Q: What does HSE06 on r2SCAN geometries give for an O atom (bonded to 1 Ga and 2 Zn; 3.25 Å from the defect) at an O vacancy holding two H (charge +2; as one H on metal and a hydroxyl; the missing O was bonded to 1 In and 2 Ga; nearest metals Ga at 1.9 Å, In at 1.9 Å, Ga at 3.1 Å, Ga at 3.2 Å and Ga at 3.6 Å) in a-InGaZnO (In:Ga:Zn = 2:3:1) (remark: such values missed their lab check; a learned potential made the glass; includes a lasting rearrangement of the glass)?
A: The ¹⁷O NMR quadrupolar coupling parameter C_Q is 4.23 MHz.

Task: estimate the DFT (r2SCAN) result for an O atom (bonded to 3 Ga; 3.33 Å from the defect) at interstitial H (charge +1; as a hydroxyl; nearest metals Ga at 2.4 Å, Zn at 2.5 Å, Zn at 2.5 Å, Ga at 2.6 Å and Ga at 2.8 Å) in amorphous gallium zinc oxide with an atomic Ga:Zn ratio of 5:1 (remark: such values missed their lab check; a learned potential made the glass).
Answer: ¹⁷O NMR quadrupolar coupling parameter C_Q 6.18 MHz and η (EFG) 0.51